First-principles data

| compound | case | theory | remark | result |
|---|---|---|---|---|
| clean W(110) surface | reaction MoCp2H2 → MoH(C5H5)2* + H* (MoCp2H2 = bis(cyclopentadienyl)dihydridomolybdenum) at a full inhibitor layer of (dimethylamino)trimethylsilane (bound by SiMe3(NMe2) → SiC5H14N* + ½ H2; 2.0 per nm²), cell footprint 1.48 nm² | r2SCAN+rVV10 | not checked against measurements; the inhibitors move aside, over an unknown barrier; the top may be a constrained point on the way into the layer | transition-state energy (relative to the separated reactants) 0.39 eV; shift of the transition-state energy by the inhibitor (inhibited less uninhibited surface, each at its best site) 5.45 eV |
| amorphous SiO2 with 4.1 OH per nm² | reaction Ru(tmm)(CO)3 → Ru(tmm)(CO)2* + CO (Ru(tmm)(CO)3 = tricarbonyl(trimethylenemethane)ruthenium) at a full inhibitor layer of 1,2,4-triazole (bound by triazole + OH* → C2H2N3* + H2O; 3.4 per nm²), less one molecule per cell,, 1.45 nm² cell | ωB97M-V//r2SCAN+rVV10 | not checked against measurements; one patch of a glass that a learned potential made; the slab has a lower form | transition-state energy (relative to the separated reactants) 1.09 eV; activation barrier (from the adsorbed state) 1.78 eV; shift of the transition-state energy by the inhibitor (inhibited less uninhibited surface, each at its best site) 0.25 eV; reaction energy (from the separated reactants to the adsorbed products) 0.67 eV; reaction energy (from the separated reactants to the separated products) 0.96 eV |
| bare Mo(110) | reaction [C4H9O3P]H* + Ru(EtCp)2 → [C4H9O3P]Ru(EtCp)* + EtCpH (Ru(EtCp)2 = bis(ethylcyclopentadienyl)ruthenium) at a full inhibitor layer of butylphosphonic acid (bound by BuPO3H2 → PC4H10O3* + ½ H2; 5.9 per nm²), less one molecule per cell,, 1.54 nm² cell | rev-vdW-DF2//r2SCAN+rVV10 | not checked against measurements; from a constrained structure, not a true saddle; the reference layer relaxed to a lower form | transition-state energy (relative to the separated reactants) 6.43 eV; activation barrier (from the adsorbed state) 6.99 eV |
| H-free amorphous silicon oxycarbide with 9 at.% C (Si42C10O64 model) | reaction Si-C + NH3 → Si-NH2 + H-C of one molecule with one Si-C bond, cleavage of one 1.94 Å bond chosen for a low-lying transition state, between an attacked Si bonded to 3 O and 1 C and a leaving C bonded to 4 Si at 106°, 110° and 114° to the cleaved bond | PBE0-D3(BJ) on r2SCAN+rVV10 geometries | barely checked against measurements; the glass is a bond-switching model; probably about 0.2 eV too low, to judge by coupled cluster on molecules | transition-state energy (relative to the free gas and the empty glass) 0.19 eV; activation barrier (from the molecule's lowest state beside the bond) 0.93 eV |
| amorphous SiO_x network with stoichiometry x = 1.75 (represented by Si40O70) | reaction Si-Si + H2O → Si-OH + H-Si of one molecule with one Si-Si bond, at one 2.32 Å bond picked for a low transition state and as typical, with the attacked Si bonded to 3 O and 1 Si, and the leaving Si to 3 O and 1 Si at angles of 103°, 111° and 119° to the bond | r2SCAN+rVV10 | barely checked against measurements; the glass is a bond-switching model; other bonds change too; probably about 0.2 eV too low, to judge by coupled cluster on molecules | transition-state energy (relative to the free gas and the empty glass) 1.52 eV; activation barrier (from the molecule's lowest state beside the bond) 2.05 eV |
| hydroxylated monoclinic ZrO2(-111) with 4.5 bridging OH nm⁻² | reaction O-H* + SiMe2(NMe2)2 → O-SiMe2(NMe2)* + HNMe2 (SiMe2(NMe2)2 = bis(dimethylamino)dimethylsilane), cell footprint 1.33 nm² | r2SCAN+rVV10 | this method missed its lab check on barriers | transition-state energy (relative to the separated reactants) -0.55 eV |
| non-crystalline SiBCN with 8 atom % H (represented by Si28B24N54C8H10) | reaction B-N + NH3 → B-NH2 + H-N of one molecule with one B-N bond, attack on B with 1 N and 2 C neighbours at one 1.46 Å bond chosen for a low-lying transition state, the departing N having 1 B and 2 Si neighbours at 98° and 130° to the bond | rev-vdW-DF2 on r2SCAN+rVV10 geometries | barely checked against measurements; the glass is a bond-switching model; this glass's gap and easiest reactions may be those of defects; probably about 0.2 eV too low, to judge by coupled cluster on molecules; the attacked bond doesn't fully break | transition-state energy (relative to the free gas and the empty glass) -0.06 eV; activation barrier (from the molecule's lowest state beside the bond) 1.15 eV |
| a-Si3N4 with 4.3 NH2/nm² and 4.3 NH/nm² | reaction N-H* + Ru(cymene)(chd) → N-Ru(cymene)(chd·H)* (Ru(cymene)(chd) = (1,3-cyclohexadiene)(p-cymene)ruthenium) at a full inhibitor layer of acetylacetone (enol) (bound by Hacac + NH2* → C5H7O2* + NH3; 3.4 per nm²), less one molecule per cell,, cell footprint 1.16 nm² | optB88-vdW//r2SCAN+rVV10 | not checked against measurements; a higher saddle may lie on the way; a spectator ligand has slipped on or left its metal; from a constrained structure, not a true saddle; its edge-sharing tetrahedra may be unusually reactive; one patch of a glass that a learned potential made; the slab has a lower form | transition-state energy (relative to the separated reactants) 3.62 eV; shift of the transition-state energy by the inhibitor (inhibited less uninhibited surface, each at its best site) 3.33 eV |
| organosilicate glass (SiCOH) with one methyl group to three Si (modelled as Si30C10O55H30) | reaction Si-O + H2O → Si-OH + H-O of one molecule with one Si-O bond, at one 1.62 Å bond picked for a low transition state, with the attacked Si bonded to 4 O, and the leaving O to 2 Si at an angle of 122° to the bond | PBE0-D3(BJ) on r2SCAN+rVV10 geometries | barely checked against measurements; the glass is a bond-switching model; probably about 0.2 eV too low, to judge by coupled cluster on molecules | transition-state energy (relative to the free gas and the empty glass) 0.59 eV; activation barrier (from the molecule's lowest state beside the bond) 0.97 eV |
| clean Cu(111) surface | reaction [C5H9O2]* + Hf(NMe2)4 → NMe2* + [C5H9O2]Hf(NMe2)3* (Hf(NMe2)4 = tetrakis(dimethylamido)hafnium) at a full inhibitor layer of pivalic acid (bound by tBuCOOH → C5H9O2* + ½ H2; 3.4 per nm²), less one molecule per cell,, cell footprint 1.48 nm² | rev-vdW-DF2//r2SCAN+rVV10 | not checked against measurements; an unconfirmed saddle | transition-state energy (relative to the separated reactants) 0.41 eV; activation barrier (from the adsorbed state) 1.33 eV |
| amorphous Al2O3 with 7.2 OH per nm² | reaction [C4H10O3P]* + Ru(tmm)(CO)3 → [C4H10O3P]Ru(tmm)(CO)2* + CO (Ru(tmm)(CO)3 = tricarbonyl(trimethylenemethane)ruthenium) at a full inhibitor layer of butylphosphonic acid (bound by BuPO3H2 + OH* → PC4H10O3* + H2O; 5.4 per nm²), less one molecule per cell,, 1.11 nm² cell | rev-vdW-DF2//r2SCAN+rVV10 | not checked against measurements; one patch of a glass that a learned potential made; the reference layer relaxed to a lower form; the slab has a lower form | transition-state energy (relative to the separated reactants) 1.20 eV; activation barrier (from the adsorbed state) 1.73 eV; reaction energy (from the separated reactants to the adsorbed products) 1.06 eV; reaction energy (from the separated reactants to the separated products) 1.33 eV |
| hydrogenated amorphous silicon carbide (a-SiC:H, 42 at.% H, Si40C44H60 cell) | reaction Si-Si + HF → Si-F + H-Si of one molecule with one Si-Si bond, lowest value found among bonds of this type | PBE0-D3(BJ) on r2SCAN+rVV10 geometries | barely checked against measurements; the glass is a bond-switching model; probably about 0.2 eV too low, to judge by coupled cluster on molecules | transition-state energy (relative to the free gas and the empty glass) 0.89 eV |